Simulation summary

With r²SCAN+rVV10, we obtain for V_Be^{0} in BeNi2Si (space group P4/mmm) (32-atom supercell, elemental reference states) an energy of formation of 1.47 eV.
Calculations on Bi_P^{0} in Ba5Bi2P (space group P-1) (32-atom supercell, elemental reference states) with DFT (r2SCAN) yield an energy of formation of 0.64 eV.
With BEEF-vdW, we obtain for V_Pt^{0} (site 2 of 4) in Pt9Pd2Sb (space group P4/mmm) (24-atom supercell, elemental reference states) (remark: doubtful: it includes the strain energy of another functional's geometry) an energy of formation of 0.61 eV.
With DFT (r2SCAN), we obtain for V_Rh^{0} in NbRhPtPd (space group I-4m2) (32-atom supercell, elemental reference states) an energy of formation of 2.02 eV.
With WC, we obtain for V_N^{0} (site 2 of 5) in Al3B2N5 (space group R3m) (40-atom supercell, elemental reference states) (remark: doubtful: it includes the strain energy of another functional's geometry) an energy of formation of 4.76 eV.
With PBEsol+D3, we obtain for a neutral In vacancy in InGa3As4 (space group P3m1) (32-atom cell, from the pure elements) (remark: doubtful: it includes the strain energy of another functional's geometry) an energy of formation of 2.61 eV.
Calculations on V_As^{0} (site 1 of 2) in Ga2PAs (space group Pmc2_1) (32-atom supercell, elemental reference states) with DFT (PBEsol) yield an energy of formation of 3.00 eV.
Calculations on a neutral Br vacancy (site 2 of 2) in Na2CdSnBr6 (space group R3) (30-atom cell, from the pure elements) with SevenNet-l3i5+D3(BJ) (machine-learned potential) yield an energy of formation of 2.09 eV.
With DFT-LDA, we obtain for Ga_Sb^{0} (site 6 of 6) in Ga5Al3As2Sb6 (space group Pm) (32-atom supercell, elemental reference states) (remark: doubtful: it includes the strain energy of another functional's geometry) an energy of formation of 1.16 eV.
Calculations on V_Zn^{0} (site 1 of 3) in Sr4Zn3Ge (space group Pmm2) (32-atom supercell, elemental reference states) with DFT (PBEsol) yield an energy of formation of 0.62 eV.
Calculations on C_i^{0} in lanthanum aluminum germanide (space group P-6m2) (24-atom supercell, elemental reference states) with MACE-MPA-0 (machine-learned potential) yield an energy of formation of 0.54 eV.
With PET-MAD-S 1.6 (machine-learned potential), we obtain for V_Pd^{0} in Sc3RuPd2 (space group P4/mmm) (24-atom supercell, elemental reference states) an energy of formation of 2.47 eV.